Computed values

Q: What does r²SCAN give for AgCu7 (space group C2/m)?
A: The Cu-3d N(E_F) per eV per Cu atom is 0.089 and the Ag-4d N(E_F) per eV per Ag atom is 0.053.